r2SCAN+rVV10 run on La4RuAg (space group F-43m) finished: shear modulus = 10 GPa, Young's modulus (Y) = 28 GPa
r2SCAN+rVV10 run on hexagonal CsTbS₂ (space group P6₃/mmc, no. 194) finished: shear modulus = 28 GPa, Young's modulus (Y) = 71 GPa
r2SCAN+rVV10 run on tetragonal In₂TeS₄ (space group I4/m, no. 87) finished: shear modulus = 18 GPa, Young's modulus (Y) = 45 GPa
r2SCAN run on orthorhombic Pd₃CuGa (space group Cmcm, no. 63) finished: shear modulus = 52 GPa, Young's modulus (Y) = 142 GPa